{"formula": "(111) surface of iridium with 25% of its fcc hollows occupied by oxygen in a 2×2 superstructure", "case": "Ru atom (in C7H9Ru; bonded to 5 C, and to O and 3 Ir of the surface) of the adsorbed product of the step Ru(EtCp)2 → Ru(EtCp)* + EtCp*, surface concentration Γ = 0.98 nm⁻²", "xc": "r²SCAN on r²SCAN+rVV10 geometries", "remark": "the product may have lower forms", "initial-state Bader charge of Ru (no core hole) [e]": 0.66, "Bader charge on Ru in the core-hole state, including the charge of the hole [e]": 0.32, "Bader electron gain ΔN of the adsorbate in response to core ionization (overestimates the transferred charge)": 1.15}
{"formula": "wurtzite AlN", "sg": "P63mc", "case": "Se substitutional on N (SeN), charge 0, spin 1/2, about Cs symmetry, nucleus: Al with 4 N at 1.88 to 1.92 Å, 3.27 Å from the atom with the most spin", "xc": "HSE", "remark": "the isotropic part lacks core polarization", "a_iso(²⁷Al) [MHz]": 45.4, "b(²⁷Al) = (A_∥ − A_iso)/2 [MHz]": 1.39}